crystal & space group & method & ΔH_mix relative to PbCd5Se5Te (Cm) and PbCd5S5Te (Cm) [meV atom⁻¹] \\
\hline
Cd5PbS3Se2Te & No. 8 & DFT (PBEsol) & 11.95 \\